DFT results

r²SCAN run on Ag1 Mg3 Se4 [Pm-3m] finished: wavelength of the dip in reflectivity = 550 nm, reflectivity at the dip = 7 %
r²SCAN run on Ag4 Bi1 In1 [F-43m] finished: wavelength of the dip in reflectivity = 650 nm, reflectivity at the dip = 61 %
r²SCAN run on Cu4 Ga2 Sc3 [C2/m] finished: wavelength of the dip in reflectivity = 460 nm, reflectivity at the dip = 39 %
r²SCAN run on In1 Li2 Sr3 [P-3m1] finished: wavelength of the dip in reflectivity = 620 nm, reflectivity at the dip = 43 %
r²SCAN run on Au4 Ca1 Y3 [R-3m] finished: wavelength of the dip in reflectivity = 450 nm, reflectivity at the dip = 28 %
r²SCAN run on Ir3 Mg2 Ni1 Si4 [P-4m2] finished: wavelength of the dip in reflectivity = 630 nm, reflectivity at the dip = 56 %
r²SCAN run on Ga4 In1 La5 [P4/mmm] finished: wavelength of the dip in reflectivity = 630 nm, reflectivity at the dip = 58 %
r²SCAN run on Rh3 Sb1 Y2 [P63/mmc] finished: wavelength of the dip in reflectivity = 740 nm, reflectivity at the dip = 54 %
r²SCAN run on V4Mo2Al3C3 [C2/c] finished: wavelength of the dip in reflectivity = 540 nm, reflectivity at the dip = 42 %
r²SCAN run on DyPt4In4 [P63/mmc] finished: wavelength of the dip in reflectivity = 400 nm, reflectivity at the dip = 40 %
r2SCAN+rVV10 run on As1 La5 Se4 [I4/mmm] finished: wavelength of the dip in reflectivity = 600 nm, reflectivity at the dip = 16 %
r²SCAN run on Fe4 Ti1 V3 [P4/mmm] finished: wavelength of the dip in reflectivity = 550 nm, reflectivity at the dip = 46 %
r²SCAN run on Sr2NiPt [Amm2] finished: wavelength of the dip in reflectivity = 530 nm, reflectivity at the dip = 41 %
r²SCAN run on O1 Pd1 Sc1 Y2 [P4/mmm] finished: wavelength of the dip in reflectivity = 420 nm, reflectivity at the dip = 31 %
r²SCAN run on Al2 Cu1 Zr1 [P4/mmm] finished: wavelength of the dip in reflectivity = 580 nm, reflectivity at the dip = 43 %
r2SCAN+rVV10 run on Cu1 In1 Te2 [Pmn21] finished: wavelength of the dip in reflectivity = 550 nm, reflectivity at the dip = 28 %